DFT results

Within ωB97X-D3(BJ), the transition state of the gas-phase protolysis Al(CH3CH(CH3)O)(CH3)2 + HCOOH → Al(CH3CH(CH3)O)(HCOO)(CH3) + CH4 (singlet path) is found to have a magnitude of the imaginary frequency of 854 cm-1 and a total Hirshfeld charge on the first reactant's atoms of -0.06 e. Within ωB97X-D3(BJ), the transition state of the gas-phase oxygen transfer RhCl(PF3) + N2O → RhOCl(PF3) + N2 (triplet path) is found to have a magnitude of the imaginary frequency of 586 cm-1, a Rh-N distance (shorter additional bond between the two reactants) of 2.32 Å, a Rh-N Mayer bond order (shorter additional bond between the two reactants) of 0.25, a Rh-N distance (longer additional bond between the two reactants) of 3.30 Å, a Rh-N Mayer bond order (longer additional bond between the two reactants) of 0.12 and a total Hirshfeld charge on the first reactant's atoms of 0.04 e. Within ωB97X-D3(BJ), the transition state of the gas-phase reaction Si(CH3)3(N(CH3)2) + Si(NH2)4 → Si(CH3)3(NH2) + Si(NH2)3(N(CH3)2) (singlet path, step 1 of 2; second reactant: a molecular model of an amino group; surface modeled: silicon nitride) is found to have a magnitude of the imaginary frequency of 157 cm-1 and a total Hirshfeld charge on the first reactant's atoms of 0.04 e. the transition structure for gas-phase silyl-group transfer between AlH(CH3)2 and SiH4 to form AlH(SiH3)(CH3) and CH4 (singlet path) was studied in ωB97X-D3(BJ), where its magnitude of the imaginary frequency equals 1395 cm-1, its Al-H distance (additional bond between the two reactants) equals 1.66 Å, its Al-H Mayer bond order (additional bond between the two reactants) equals 0.29 and its total Hirshfeld charge on the first reactant's atoms equals 0.02 e. the TS of the oxidative addition IrCl(CO)3(g) + H2O(g) → IrH(OH)Cl(CO)3(g) (singlet path) was studied in ωB97X-D3(BJ), where its magnitude of the imaginary frequency equals 1403 cm-1 and its total Hirshfeld charge on the first reactant's atoms equals 0.08 e. the transition structure for gas-phase silyl-group transfer between AlH(CH3)2 and SiHCl3 to form Al(SiCl3)(CH3)2 and H2 (singlet path) was studied in ωB97X-D3(BJ), where its magnitude of the imaginary frequency equals 1157 cm-1, its Al-H distance (additional bond between the two reactants) equals 1.70 Å, its Al-H Mayer bond order (additional bond between the two reactants) equals 0.29 and its total Hirshfeld charge on the first reactant's atoms equals 0.06 e. the transition state of the gas-phase ligand exchange Ti(N(CH3)2)4 + Al(CH3)3 → Ti(N(CH3)2)3(CH3) + Al(N(CH3)2)(CH3)2 (singlet path) was studied in ωB97X-D3(BJ), where its magnitude of the imaginary frequency equals 91 cm-1 and its total Hirshfeld charge on the first reactant's atoms equals 0.07 e. the transition state of the gas-phase ligand exchange Ir(acac)(CO)2 + SiCl4 → IrCl(CO)2 + SiCl3OC(CH3)(CHC(CH3)(O)) (singlet path, step 1 of 2; acac: acetylacetonate) was studied in ωB97X-D3(BJ), where its magnitude of the imaginary frequency equals 54 cm-1 and its total Hirshfeld charge on the first reactant's atoms equals 0.18 e. the transition state of the gas-phase abstraction Ru(cymene)(tmm) + H → Ru(cyclo[C(C(CH3)2)CHCHC(CH3)CHCH])(tmm) + H2 (doublet path; cymene: p-cymene, tmm: trimethylenemethane) was studied in ωB97X-D3(BJ), where its magnitude of the imaginary frequency equals 1254 cm-1, its total Hirshfeld charge on the first reactant's atoms equals 0.03 e and its net spin population on the first reactant's atoms equals 0.53. Within ωB97X-D3(BJ), the transition state for the gas-phase addition reaction WO2Cl2 + H2O → WO(OH)2Cl2 (singlet path) is found to have a magnitude of the imaginary frequency of 1544 cm-1 and a total Hirshfeld charge on the first reactant's atoms of -0.06 e. the gas-phase ligand-exchange TS for SnCl2 + Si2H6 → SnHCl + SiH3SiH2Cl (singlet path) was studied in ωB97X-D3(BJ), where its magnitude of the imaginary frequency equals 314 cm-1, its Sn-Si distance (additional bond between the two reactants) equals 3.23 Å, its Sn-Si Mayer bond order (additional bond between the two reactants) equals 0.18 and its total Hirshfeld charge on the first reactant's atoms equals 0.06 e. Within ωB97X-D3(BJ), the transition state of the gas-phase reaction Si(CH3)3(NHSi(CH3)3) + Si(OH)(CH3)(OSiH3)2 → Si(CH3)(OSiH3)2(OSi(CH3)3) + Si(CH3)3(NH2) (singlet path; second reactant: a molecular model of a silanol beside a methyl; surface modeled: a low-k organosilicate) is found to have a magnitude of the imaginary frequency of 166 cm-1 and a total Hirshfeld charge on the first reactant's atoms of 0.35 e.